β-GaSe (P63/mmc) / vdW-DF-C09 / relative energy vs. the P63mc polymorph 1.10 meV atom⁻¹
2H-silicon carbide, starting from the wurtzite structure / GGA-PBE / relative energy vs. the P63mc polymorph 3.78 meV atom⁻¹
wurtzite zinc sulphide (P63mc), starting from the wurtzite structure / WC / relative energy vs. the P63mc polymorph 2.03 meV atom⁻¹
cadmium sulphide (R3m) / r²SCAN / relative energy vs. the P63mc polymorph 0.21 meV atom⁻¹
B2 silver iodide / vdW-DF / relative energy vs. the P63mc polymorph 265.8 meV atom⁻¹
tin disulfide (P63/mmc) / optB88-vdW / relative energy vs. the P63mc polymorph 273.4 meV atom⁻¹
NiAs-type magnesium sulfide / r2SCAN+D3(BJ) / relative energy vs. the P63mc polymorph -34.86 meV atom⁻¹
B1-molybdenum mononitride / SevenNet-0 (machine-learned potential) / relative energy vs. the P63mc polymorph 276.6 meV atom⁻¹
zinc-blende GaN (F-43m) / PET-OMat-S (machine-learned potential) (remark: doubtful: it includes the strain energy of another functional's geometry) / relative energy vs. the P63mc polymorph -276.6 meV atom⁻¹
wurtzite SnC (P63mc), started as wurtzite / r2SCAN+rVV10 / relative energy vs. the P63mc polymorph -1.32 meV atom⁻¹
3R-calcium digermanide / MACE-MPA-0 (machine-learned potential) / relative energy vs. the P63mc polymorph -15.52 meV atom⁻¹
ordered ZnS0.5Se0.5 (P-4m2) / Stillinger-Weber (force field) / relative energy vs. the P63mc polymorph -1.91 meV atom⁻¹